Calculated properties

15R-SiC (No. 160) by r2SCAN shifted to the HSE06 gap -> absorption threshold for vertical transitions at α = 1 μm⁻¹ 4.76 eV, theoretical absorption onset energy minus bandgap 1.91 eV, absorption threshold for vertical transitions at α = 10 μm⁻¹ 5.27 eV, linear absorption coefficient (direct transitions, 589 nm) 0.00 per μm, ideal solar cell efficiency for a 0.5 μm thick absorber with direct absorption only 0.0 %
LaPdAg (Pnma) by r²SCAN -> atomic volume 22.7 Å³/atom
HfZr2P2 (No. 127) by r²SCAN -> N_5d(EF) of Hf in states/(eV·Hf atom) 0.39, N_4d(EF) of Zr in states/(eV·Zr atom) 0.34, N_3p(EF) of P in states/(eV·P atom) 0.065
Li2USn3Se6 (C2/m) by r2SCAN+rVV10 -> effective mass of electrons at an angle of 2° to [101] 5.0 mₑ, b-axis electron effective mass 7.9 mₑ, effective mass of electrons at an angle of 4° to [10−1] 16 mₑ